With r2SCAN, we obtain for a (V_O + 2H) defect near the interface of Al2O3 with the Ge(001) substrate (0.4 Å into amorphous Al2O3 from interface 1, the upper Ge(001) face against Al2O3) (remark: one site in one model; one charge is only metastable; the passivant doesn't stay bonded at the defect; includes a wider rearrangement of the stack; its rebonding leaves an atom further out short of a bond; the same calculation in HSE06 missed its lab check) a Fermi energy relative to the Ge VBM at which charge states +2 and 0 are equally stable of -0.17 eV.
Calculations on Nb on W's site beside F on S's site in free-standing monolayer 2H-WS2 with r2SCAN+rVV10 (remark: such values missed their lab check) yield a (0/-) defect level above the top of the valence band of 2.01 eV, a (0/-) defect level below the bottom of the conduction band of -0.03 eV and a vacuum-referenced (0/-1) charge transition level of -3.95 eV.